Computed values

[detailed balance with unit sticking on r2SCAN+rVV10//rev-vdW-DF2] C2H2 adsorbed on Mo(321) (remark: the same calculation in rev-vdW-DF2 missed its lab check on binding energies): log10 of the desorption rate constant in s⁻¹ (200 °C) = -27.1, log10 of the desorption rate constant in s⁻¹ (300 °C) = -19.4, log10 of the desorption rate constant in s⁻¹ (400 °C) = -14.0
[detailed balance with unit sticking on RPBE//rev-vdW-DF2] MoBr3 adsorbate on a Mo/Si-terminated (110) slab of tetragonal MoSi2 (remark: the same calculation in rev-vdW-DF2 missed its lab check on binding energies): log10 of the desorption rate constant in s⁻¹ (200 °C) = -16.4, log10 of the desorption rate constant in s⁻¹ (300 °C) = -10.4, log10 of the desorption rate constant in s⁻¹ (400 °C) = -6.2